- pair of neutral Al and Se atoms in vacuum, lowest electronic state found, relative to the separated-atom limit: scalar-relativistic CCSD(T) (remark: not checked against measurements) interaction energy (1.2 Å apart) 33.55 eV, interaction energy (1.3 Å apart) 21.65 eV, interaction energy (1.4 Å apart) 13.12 eV, interaction energy (1.5 Å apart) 7.086 eV, interaction energy (1.6 Å apart) 2.926 eV, interaction energy (1.8 Å apart) -1.628 eV
- non-crystalline Al<sub>2</sub>O<sub>3</sub> with 7.2 surface OH groups per square nanometer, reaction O-H* + AlMe2(OiPr) → O-AlMe(OiPr)* + CH4 (AlMe2(OiPr) = isopropoxodimethylaluminium) at a full inhibitor layer of aniline (bound by aniline + OH* → C6H6N* + H2O; 4.5 per nm²), less one molecule per cell,, at a gas pressure of 10 Pa, in a 1.11 nm² simulation cell: transition-state theory on r2SCAN+rVV10 (remark: not checked against measurements; an unconfirmed saddle; one patch of a glass that a learned potential made; other bonds change too; the slab has a lower form; with estimated vibrations) log10 of the net rate per site in s⁻¹, ignoring competing reactions (150 °C) -1.1, log10 of the net rate per site in s⁻¹, ignoring competing reactions (250 °C) -2.2, log10 of the net rate per site in s⁻¹, ignoring competing reactions (350 °C) -2.9
- gaseous Ti(SMe)4⁻, doublet, anion of: tetrakis(methanethiolato)titanium: ωB97X-D3(BJ) shortest Ti-S distance (center to ligand) 2.340 Å, longest Ti-S distance (center to ligand) 2.362 Å, smallest S-Ti-S angle 107 degrees, largest S-Ti-S angle 113 degrees
- β-Si3N4(0001) with 6.0 NH2 and 6.0 NH per nm², surface N atom (bonded to 2 H, and to S of the adsorbate; 1.5 Å above the adsorbate-free surface's top heavy atom) beside reacted atomic S (turned into H2NS (with NH2 from the slab, on Si)), coverage 0.67 per nm²: PBEsol ΔSCF on r2SCAN+rVV10 geometries (remark: its lab check passed, but had no case like this; other products may be lower) core-level N 1s binding energy (from the vacuum level of the adsorbate-free surface, calibrated to one measured line) 403.34 eV, core-level N 1s binding-energy shift (relative to the substrate's own line) 2.79 eV
- bare Ru(0001) slab, surface Ru atom (bonded to 9 Ru, and to Nb of the adsorbate; 0.1 Å below the adsorbate-free surface's top heavy atom) beside intact adsorbed NbCl5, surface coverage 0.99 nm⁻²: r2SCAN on r2SCAN+rVV10 geometries Bader charge of Ru (ground state) -0.15 e, Bader charge of Ru (with the core hole, counting its charge) -0.42 e
- ruthenium aluminide (RuAl) in Pm-3m, cubic, random substitution of ruthenium by aluminum, Ru-site fraction 6%, overall site fraction 2.8/100, no phonons, direction-averaged: LDA + Kubo-Greenwood on PBEsol geometries (remark: not checked against measurements) residual resistivity 25.3 μΩ cm, residual resistivity per defect concentration 8.9 μΩ cm per % of sites
- SrAu<sub>2</sub>Ga<sub>2</sub> in P4/nmm, tetragonal, r2SCAN-relaxed structure: LAK + Boltzmann transport with a constant relaxation time (remark: the same calculation in r2SCAN missed its lab check on Hall coefficients for a constant mean free path; the mean Hall coefficient's sign depends on the scattering that is assumed; so anisotropic that a polycrystal's value can lie far from the mean) ordinary weak-field Hall coefficient at 295 K (negative if electron-like) (field along a) -0.142 ×10⁻¹⁰ m³/C, ordinary weak-field Hall coefficient at 295 K (negative if electron-like) (field along c) -0.386 ×10⁻¹⁰ m³/C, ordinary weak-field Hall coefficient at 295 K (negative if electron-like) (averaged over directions) -0.224 ×10⁻¹⁰ m³/C
- amorphous InGaZnO4, O atom (bonded to 1 In, 2 Ga and 1 Zn; 3.18 Å from the defect) at interstitial H (charge +1; as a hydroxyl; nearest metals In at 2.3 Å, Ga at 2.4 Å, In at 2.5 Å, Ga at 2.6 Å and Ga at 2.9 Å): HSE06 on r2SCAN geometries (remark: such values missed their lab check; a learned potential made the glass) quadrupole coupling C_Q of ¹⁷O 3.90 MHz